DFT results

compound, space group, method, formation energy [eV/atom]
Fe₁₁Co₅, "Pm3̄m, #221", r2SCAN meta-GGA, -0.1
LaNbSi₃, "P6₃/mmc, #194", r2SCAN meta-GGA, -0.7
La₃Pd₄Ge₄, "Immm, #71", r2SCAN meta-GGA, -1.0
Sc₄MgZn₅, "P4/mmm, #123", r2SCAN meta-GGA, -0.3
Ag₂CdSiSeS₃, "Cm, #8", HSE06+D3, -0.5
Sm₂PdGa₃, "Cm, #8", r2SCAN meta-GGA, -0.8
CaBiTaO₅, "Pbca, #61", r2SCAN meta-GGA, -2.7
Tb₂V₂O₇, "Fd3̄m, #227", r2SCAN+U, -3.2
Sc₈Se₃S₄, "C2/m, #12", r2SCAN meta-GGA, -1.8
zircon-type TbVO₄, -, r2SCAN meta-GGA, -3.3
In3AlP4, I-42m, HSE06 hybrid DFT, -0.4
Fe6Ga2Al, C2/m, r2SCAN meta-GGA, -0.1
Na6WN4, P42/nmc, HSE06+D3, -0.4
DyHg₆, "P4/mmm, #123", r2SCAN meta-GGA, -0.2
GdFe₄B, "P6/mmm, #191", r2SCAN meta-GGA, -0.2
LiCoPO4, Cc, r2SCAN+U, -2.3
RuSb₁₂O₂₀, "I23, #197", r2SCAN meta-GGA, -1.3
Li₂BaSiTe₄, "I4̄2m, #121", HSE06 hybrid DFT, -1.0
Cu₉In₁₁Se₂₀, "I4̄, #82", r2SCAN+rVV10, -0.5
Cu₃AsSeS₃, "Cm, #8", r2SCAN meta-GGA, -0.3
Sr₂Si₅N₈, "Pmn2₁, #31", r2SCAN+rVV10, -1.5
YAlGeO₅, "Pbam, #55", r2SCAN meta-GGA, -3.0
Ca₂RuIrO₆, "P2₁/c, #14", r2SCAN meta-GGA, -2.0
Sn₄TeSe₃, "Pm, #6", HSE06+D3, -0.4
LuPtP, "P6̄m2, #187", r2SCAN meta-GGA, -1.4
Y₃Co₈Sn₄, "P6₃mc, #186", r2SCAN meta-GGA, -0.3
Tm₂AlS, "Cmcm, #63", HSE06 hybrid DFT, -1.3
Ba₃CaO₄, "Amm2, #38", PBE0, -2.6
Sr₃Zr₂O₇, "I4/mmm, #139", r2SCANh, -3.5
ZnInAsTe, Pmn21, r2SCAN meta-GGA, -0.5
Cu2InBS4, I-4, HSE06 hybrid DFT, -0.5
Cs2ZrO3, Cmcm, PBE0, -2.5